DFT results

crystal; symmetry; functional; remark; formation energy [eV per atom]
Sr3In3Ge2NbO14; P321, No. 150; r²SCAN; -; -2.46
Sn3S4Te2; P-3m1, No. 164; optB88-vdW; doubtful: it includes the strain energy of another functional's geometry; -0.38
Hg5ZnS4Te2; P3m1, No. 156; GAM; -; -0.03
TaV3B4; P-1; DFT-LDA; doubtful: it includes the strain energy of another functional's geometry; -0.88
Zn4Sn2Te3Se3; C2/m; GGA-PBEsol; -; -0.29
AuCu8; I4/mmm, No. 139; r²SCAN+SOC; -; -0.02
Sr2RuAgZn6; C2/m, No. 12; r²SCAN; -; -0.13
Th2NiSnN2As2; P-4m2; GGA-PBEsol; -; -1.04
WAu4; I4/m, No. 87; HSE; doubtful: it includes the strain energy of another functional's geometry; 0.52
Ga5C3N; P63mc, No. 186; BEEF-vdW; -; 0.33
HfWSe4; P2/m, No. 10; HSE; doubtful: it includes the strain energy of another functional's geometry; -0.80
SrAg2Sn3; P6/mmm, No. 191; r²SCAN; -; -0.21
Au5Al3; Cmmm; TM; doubtful: it includes the strain energy of another functional's geometry; -0.21
FePd2Al3; P4/mmm; MS0; doubtful: it relaxed to a cell whose proportions differ from the given one's by over 8%; -0.82
V5ReFe4; P4/mmm; r²SCAN; doubtful; -0.12
MnAg5; Cmmm, No. 65; SevenNet-l3i5 (machine-learned potential); -; 0.10